DFT results

- HfO2 (hafnium(IV) oxide) in Pca21, No. 29, Ti_Hf-v_Hf complex, lowest-energy state along the hop path: hybrid DFT (HSE06) (remark: a rival form or path lies close; not checked against measurements) relaxation volume of the defect with charge -4, electron chemical potential at the VBM 8.1 Å³, ΔV_rel (q = -4, E_F = E_C) 2.5 Å³
- wurtzite aluminium nitride, C_N-Si_Al complex, ground-state structure at each charge state q: DD-r2SCAN (remark: the pair may not be bound; not checked against measurements) relaxation volume of the defect with charge +2, electron chemical potential at the VBM 2.3 Å³, ΔV_rel (q = +2, E_F = E_C) 16.3 Å³, formation energy shift per percent of tensile biaxial (001) strain, q = +2, at E_F = E_V 122 meV/%, strain sensitivity of the defect formation energy under [100] uniaxial tensile stress, signed minimum over orientations (q = +2, Fermi level at VBM) 20 meV/%, maximum strain derivative of the defect formation energy over orientations, uniaxial tension along [100], charge state +2, Fermi level at the VBM 91 meV/%
- wurtzite gallium mononitride in P63mc, No. 186, Re_Ga, ground-state structure at each charge state q: DD-r2SCAN (remark: not checked against measurements) relaxation volume of the defect with charge +2, electron chemical potential at the VBM 5.5 Å³, ΔV_rel (q = +2, E_F = E_C) 17.6 Å³, formation energy shift per percent of tensile biaxial (001) strain, q = +2, at E_F = E_V -191 meV/%, strain coefficient of the formation energy for uniaxial stress along [100], tension positive, charge state q = +2, E_F = VBM -64 meV/%
- diamond-cubic Ge in Fd-3m, interstitial Cu, in its lowest form at each charge: DFT (r2SCAN) relaxation volume of the defect with charge +1, electron chemical potential at the VBM 9.4 Å³, ΔV_rel (q = +1, E_F = E_C) 16.9 Å³, formation energy shift per percent of tensile biaxial (001) strain, q = +1, at E_F = E_V -55 meV/%, strain coefficient of the formation energy for uniaxial stress along [110], tension positive, charge state q = +1, E_F = VBM -27 meV/%
- elemental silicon-I, C_Si-v_Si complex, ground-state structure at each charge state q: DD-r2SCAN (remark: the spin is unsure) relaxation volume in charge state 0 -28.6 Å³, biaxial strain coefficient of the defect formation energy ((001) plane, tensile positive), lowest value over all orientations, charge state 0 175 meV/%, largest (most positive or least negative) strain derivative of the formation energy among defect orientations, (001) biaxial tension, q = 0 321 meV/%, strain derivative of the defect formation energy for uniaxial stress along [110] (tensile strain positive), charge state 0, minimum over defect orientations 25 meV/%, rate of change of the formation energy with uniaxial-stress tensile strain along [110], q = 0, highest value over orientations 276 meV/%
- β-Ga2O3 in C2/m, interstitial O next to interstitial O, in its lowest form at each charge: DD-r2SCAN (remark: not checked against measurements) relaxation volume of the defect with charge -2, electron chemical potential at the VBM 14.1 Å³, ΔV_rel (q = -2, E_F = E_C) -0.2 Å³, formation energy shift per percent of tensile biaxial (001) strain, q = -2, at E_F = E_V -182 meV/%, strain coefficient of the formation energy for uniaxial stress along [100], tension positive, charge state q = -2, E_F = VBM 0 meV/%
- zinc-blende boron monoarsenide, O_i, lowest-energy state along the hop path: hybrid DFT (HSE06) (remark: not checked against measurements) relaxation volume in charge state 0 12.3 Å³
- C-type yttrium sesquioxide, Al_Y, ground-state structure at each charge state q: DD-r2SCAN (remark: not checked against measurements) relaxation volume in charge state 0 -13.3 Å³, biaxial strain coefficient of the defect formation energy ((001) plane, tensile positive), lowest value over all orientations, charge state 0 99 meV/%, largest (most positive or least negative) strain derivative of the formation energy among defect orientations, (001) biaxial tension, q = 0 145 meV/%, strain derivative of the defect formation energy for uniaxial stress along [110] (tensile strain positive), charge state 0, minimum over defect orientations 11 meV/%, rate of change of the formation energy with uniaxial-stress tensile strain along [110], q = 0, highest value over orientations 69 meV/%
- fcc nickel, Ir_Ni: DFT (PBEsol) (remark: the same calculation in RPBE missed its lab check) V_rel 4.7 Å³, strain derivative of the formation energy under tensile biaxial strain in the (111) plane -95 meV/%, slope of defect formation energy vs. axial tensile strain, uniaxial stress in the [100] direction -18 meV/%
- rhombohedral perovskite lanthanum aluminium oxide, v_Al-v_O complex, ground-state structure at each charge state q: DFT (r2SCAN) (remark: rough, as the host's stress is far from linear; not checked against measurements) relaxation volume of the defect with charge -1, electron chemical potential at the VBM 3.5 Å³, ΔV_rel (q = -1, E_F = E_C) 4.5 Å³, formation energy shift per percent of tensile biaxial (001) strain, q = -1, at E_F = E_V -56 meV/%, strain sensitivity of the defect formation energy under [100] uniaxial tensile stress, signed minimum over orientations (q = -1, Fermi level at VBM) -39 meV/%, maximum strain derivative of the defect formation energy over orientations, uniaxial tension along [100], charge state -1, Fermi level at the VBM 7 meV/%
- zinc-blende carborundum, Ge_Si-v_Si complex, lowest-energy state along the hop path: hybrid DFT (HSE06) (remark: not checked against measurements) relaxation volume in charge state 0 -6.5 Å³
- Ta in Im-3m, Pb on Ta's site: DFT (r2SCAN) relaxation volume V_rel calculated with a supercell of 216 lattice sites 5.4 Å³, distance from the point-defect atom to the closest tantalum atom 2.97 Å, Bader charge of the Pb defect atom -0.90 e
- HfZrO4 in Pc, Si on Hf's site, an ordered alloy, in its lowest form at each charge: DD-r2SCAN (remark: not checked against measurements) relaxation volume of the defect with charge -1, electron chemical potential at the VBM 3.4 Å³, ΔV_rel (q = -1, E_F = E_C) 1.2 Å³
- InGaZnO4 (indium gallium zinc oxide) in P2/m, No. 10, N_O-Si_Ga complex, ordered cation distribution, stable (not metastable) configuration for each charge state: DFT (r2SCAN) (remark: not checked against measurements) relaxation volume in charge state 0 -2.9 Å³, slope of the defect formation energy versus biaxial strain in the (001) plane (tensile positive) for charge state 0 89 meV/%, slope of defect formation energy vs. axial tensile strain, uniaxial stress in the [100] direction, q = 0 10 meV/%
- hexagonal La2O3 in P-3m1, Y on La's site, in its lowest form at each charge: DFT (r2SCAN) (remark: not checked against measurements) relaxation volume of the defect with charge -1, electron chemical potential at the VBM -4.7 Å³, ΔV_rel (q = -1, E_F = E_C) -5.0 Å³
- rock-salt tantalum(IV) carbide, Cd_Ta: DFT (PBEsol) (remark: not checked against measurements) V_rel 4.2 Å³, strain derivative of the formation energy under tensile biaxial strain in the (001) plane -149 meV/%, slope of defect formation energy vs. axial tensile strain, uniaxial stress in the [100] direction -64 meV/%
- MgO (magnesium monoxide) in Fm-3m, No. 225, F_O-F_O complex, ground-state structure at each charge state q: hybrid DFT (HSE06) (remark: the pair may not be bound; not checked against measurements) relaxation volume of the defect with charge +2, electron chemical potential at the VBM 5.7 Å³, ΔV_rel (q = +2, E_F = E_C) 26.4 Å³, lower bound over defect orientations of the formation energy change per unit tensile biaxial strain in the (001) plane, charge +2, Fermi level at VBM -88 meV/%, max. slope of formation energy vs. (001) biaxial tensile strain across orientational variants of the defect, q = +2, E_F = VBM -77 meV/%, strain sensitivity of the defect formation energy under [110] uniaxial tensile stress, signed minimum over orientations (q = +2, Fermi level at VBM) -44 meV/%, maximum strain derivative of the defect formation energy over orientations, uniaxial tension along [110], charge state +2, Fermi level at the VBM -37 meV/%
- cubic scandium sesquioxide, F_O-H_i complex, ground-state structure at each charge state q: hybrid DFT (HSE06) (remark: the pair may not be bound; not checked against measurements) relaxation volume of the defect with charge +2, electron chemical potential at the VBM 4.6 Å³, ΔV_rel (q = +2, E_F = E_C) 7.2 Å³, lower bound over defect orientations of the formation energy change per unit tensile biaxial strain in the (001) plane, charge +2, Fermi level at VBM -79 meV/%, max. slope of formation energy vs. (001) biaxial tensile strain across orientational variants of the defect, q = +2, E_F = VBM -30 meV/%, strain sensitivity of the defect formation energy under [110] uniaxial tensile stress, signed minimum over orientations (q = +2, Fermi level at VBM) -43 meV/%, maximum strain derivative of the defect formation energy over orientations, uniaxial tension along [110], charge state +2, Fermi level at the VBM -4 meV/%
- hcp elemental ruthenium in P63/mmc, No. 194, Sc_Ru: DFT (PBEsol) (remark: this method missed its lab check) V_rel 4.5 Å³, strain derivative of the formation energy under tensile biaxial strain in the (001) plane -96 meV/%, slope of defect formation energy vs. axial tensile strain, uniaxial stress in the [100] direction -36 meV/%
- Al3Sc (scandium trialuminide) in Pm-3m, No. 221, Sc substituting for Al and paired with an Al self-interstitial, minimum-energy arrangement from the configurations searched: DFT (r2SCAN) relaxation volume V_rel calculated with a supercell of 108 lattice sites 36.4 Å³
- zinc-blende indium monophosphide in F-43m, No. 216, Ge_P, ground-state structure at each charge state q: DFT (r2SCAN) relaxation volume of the defect with charge -1, electron chemical potential at the VBM 6.5 Å³, ΔV_rel (q = -1, E_F = E_C) -7.2 Å³, formation energy shift per percent of tensile biaxial (001) strain, q = -1, at E_F = E_V -25 meV/%, strain coefficient of the formation energy for uniaxial stress along [110], tension positive, charge state q = -1, E_F = VBM -12 meV/%
- NiSi2 (nickel disilicide) in Fm-3m, No. 225, Si_Ni: DFT (r2SCAN) relaxation volume V_rel calculated with a supercell of 96 lattice sites 9.7 Å³, Bader charge on the Si antisite 0.20 e
- alpha-aluminum(III) oxide in R-3c, No. 167, Na_i, lowest-energy state along the hop path: DFT (PBEsol) (remark: not checked against measurements) relaxation volume of the defect with charge +1, electron chemical potential at the VBM 10.2 Å³, ΔV_rel (q = +1, E_F = E_C) 18.4 Å³
- low quartz (silicon(IV) oxide), C_Si-O_i complex, ground-state structure at each charge state q: DFT (r2SCAN) (remark: not checked against measurements) relaxation volume of the defect with charge +1, electron chemical potential at the VBM -5.0 Å³, ΔV_rel (q = +1, E_F = E_C) 9.9 Å³